First-principles data

When N at the Cu/SiO2 coincidence phase boundary, (111) plane of Cu against the O-terminated (0001) plane of α-quartz SiO2 (1 solute per 0.66 nm², 4:1 surface unit cell match, twist angle 0°, SiO2 strain 2.8% and 2.8%) is calculated with DFT-PBEsol (remark: not checked against measurements; an idealized interface, with no sites tried inside the SiO2), the E_seg at the most stable segregation site, relative to an interstitial site in bulk Cu (negative if bound) is -0.40 eV.

When V_Zn-Mg_Zn in wurtzite ZnO in P63mc, No. 186 (charge +1, spin 3/2, about Cs symmetry, nucleus: Zn with 4 O at 1.94 to 2.00 Å, 2.0 Å from the atom with the most spin, mean of 2 alike, the lower in isotropic coupling's size of 2 such) is calculated with DD-PBE0 on HSE06 geometries, the C_Q(⁶⁷Zn) is 16.6 MHz and the local spin population from Voronoi analysis is 0.006 electrons.

When the reaction RuCp2 → C10H9Ru* + H* (dissociative adsorption) on Ir(111), with a quarter layer of O in fcc hollows (2×2) (1.02 nm² cell) is calculated with RPBE//r²SCAN+rVV10 (remark: r2SCAN+rVV10 missed its lab check on barriers; a higher saddle may lie on the way; the saddle covers only a later part of the step), the activation barrier relative to the start of the reaction pathway is 0.06 eV, the relative energy of the transition state (zero = separated reactants) is 0.63 eV, the reverse activation energy is -0.04 eV and the overall kinetic barrier (largest cumulative energy climb between any state and a later one) is 0.68 eV.

When the reaction Mo(cht)(CO)3 → Mo(cht)(CO)2* + CO (Mo(cht)(CO)3 = tricarbonyl(cycloheptatriene)molybdenum) at a full inhibitor layer of acetic acid (bound by AcOH + OH* → C2H3O2* + H2O; 5.4 per nm²), less one molecule per cell, on a-Al2O3 with a surface OH coverage of 7.2 per nm² (1.11 nm² supercell) is calculated with r²SCAN+rVV10 (remark: a spectator ligand has slipped on or left its metal; one patch of a glass that a learned potential made; the reference layer relaxed to a lower form; the slab has a lower form), the Bader charge on the reacting O atom in the transition state is -1.70 e, the Bader charge on the reacting Mo atom in the transition state is 1.41 e and the Bader charge on the reacting C atom in the transition state is 1.13 e.

When oxygen vacancy in amorphous indium–gallium oxide (In:Ga atomic ratio 1:1) (mean of the samples) is calculated with HISS + transition-state theory with r²SCAN prefactors (remark: a learned potential made the glass; not checked against measurements), the log D (base 10, D in cm²/s) at 100 °C with E_F pinned at the CBM and trapping in the 0 charge state is -25.4, the log D (base 10, D in cm²/s) at 200 °C with E_F pinned at the CBM and trapping in the 0 charge state is -20.3, the log D (base 10, D in cm²/s) at 300 °C with E_F pinned at the CBM and trapping in the 0 charge state is -16.9 and the log D (base 10, D in cm²/s) at 400 °C with E_F pinned at the CBM and trapping in the 0 charge state is -14.6.

When the reaction BuPO3H2 → O2P(OH)Bu* + H* (by O-H scission; BuPO3H2 = butylphosphonic acid) on bare Mo(110) (1.12 nm² cell, gas at 10 Pa) is calculated with transition-state theory on optB88-vdW//r²SCAN+rVV10 (remark: r2SCAN+rVV10 missed its lab check on sticking probabilities), the Arrhenius activation energy at 250 °C, relative to the adsorbed state is 0.03 eV, the log10 k_fwd (k_fwd in s⁻¹, adsorbed reactant) at 250 °C is 12.6, the lg(k_rev/s⁻¹), T = 250 °C is -3.8 and the log10 of the reaction probability per surface collision at 250 °C is 0.0.

We ran r²SCAN+rVV10 on the reaction HF(g) → F(surface) + 1/2 H2(g) on diamond(100)(2×1) + 23.7 F/nm², adsorbed on the bare symmetric-dimer surface (1.01 nm² surface cell) (remark: this method missed its lab check on metals; a rebuilt layer, which a real surface needn't reach; r2SCAN+rVV10's magnetism here may be an artefact) and found that its mean energy change of the reaction on going from zero to this coverage is -0.31 eV.

We ran r²SCAN+rVV10 on r²SCAN geometries on an extra Ru atom in amorphous LaAlO3 (charge 0, mean over cells) (remark: not checked against measurements; a learned potential made the glass) and found that its migration barrier over 10 Å from the lowest-energy site is 2.42 eV.

We ran HSE06-D3(BJ)//r²SCAN+rVV10 on the reaction Zr* + 2 Ga(CH3)3(g) → [2 Ga in Zr's place, with 2 CH3 adsorbed]* + Zr(CH3)4(g) at a top Zr atom (originally bonded to 6 O) on bare monoclinic ZrO2(-111) (1.33 nm² cell) (remark: not checked against measurements) and found that its reaction energy ΔE of the surface conversion is 3.25 eV.

We ran r²SCAN+rVV10 on a free-standing (100) slab of polar orthorhombic (Pca21) Hf0.5Zr0.5O2 with 2 cation layers (polar axis along c, alternating Hf and Zr planes, clean surfaces labeled by the as-cut polarization) (remark: not checked against measurements; the film left that phase as it relaxed, and what it became depends on the search) and found that its mean cation–O bond length for 2-coordinate O on the negatively polarized surface is 2.01 Å, its mean QTAIM charge of O coordinated by 2 cations at the negative-polarization surface is -1.27 e, its mean cation–O bond length for 3-coordinate O on the negatively polarized surface is 2.12 Å and its mean QTAIM charge of O coordinated by 3 cations at the negative-polarization surface is -1.32 e.

We ran RPBE//rev-vdW-DF2 on CNH2 on Si-terminated TiSi(210) (b < c < a setting) (remark: the same calculation in rev-vdW-DF2 missed its lab check) and found that its reaction energy to form it from the gases CH4, NH3 and H2 is 2.04 eV.

We ran ωB97M-V/C-PCM//B3LYP-D4 on the aqueous-phase reaction of HF2⁻ with SiH2(OH)-SiH2SiH3 (Si cluster model) that breaks the Si-Si bond (3 additional explicit water molecules, 1 M etchant, associative mechanism) (remark: this method missed its lab check) and found that its Gibbs energy of activation at 25 °C taken as the largest increase from the reactants or any preceding minimum is 53.4 kJ/mol and its lg(k/s⁻¹) per bond from Eyring theory at 25 °C and c(etchant) = 1 mol/L is 3.4.

We ran CCSD(T)//PBE0-D3(BJ) on the gas-phase reaction BH2Br → BHBr + H (remark: not checked against measurements) and found that its bond dissociation enthalpy (BDE) at 298 K is 435.0 kJ/mol.

When an O atom (bonded to 3 Ga and 1 Zn; 3.68 Å from the defect) at an O vacancy holding two H (charge 0; as two H on metals; the missing O was bonded to 2 In, 1 Ga and 1 Zn; nearest metals Ga at 2.1 Å, In at 2.2 Å, Zn at 2.3 Å, In at 2.5 Å and Zn at 3.2 Å) in InGaZnO4 with an amorphous structure is calculated with DFT-r2SCAN (remark: such values missed their lab check; a learned potential made the glass), the ¹⁷O NMR quadrupolar coupling parameter C_Q is -3.15 MHz and the quadrupole asymmetry parameter η is 0.26.

We ran CCSD(T)//ωB97X-D3(BJ) on the gas-phase abstraction pathway from MoOCl4 + H to MoOCl3 + HCl (remark: the same calculation in ωB97M-V missed its lab check on activation energies; its basis overbinds saddles with such heavy atoms, so the barrier is probably too low) and found that its Δ‡H at 298 K (doublet PES, referenced to separated reactants) is 1.6 kJ/mol.

We ran DFT-HSE06 on O vacancy with added H near the amorphous HfO2/amorphous In3GaZn2O8 interface (within non-crystalline In3GaZn2O8, 0.5 Å from interface no. 1) (remark: one site in one model; a lower structure may be missing; the passivant doesn't stay bonded at the defect; not checked against measurements) and found that its binding energy versus interstitial H 6.3 Å into amorphous In3GaZn2O8, positive if bound, p-type limit with E_F at the a-In3GaZn2O8 VBM is -0.44 eV and its binding energy (positive if bound) relative to interstitial H 6.3 Å into the amorphous In3GaZn2O8, Fermi level at mid-gap of amorphous In3GaZn2O8 is -0.44 eV.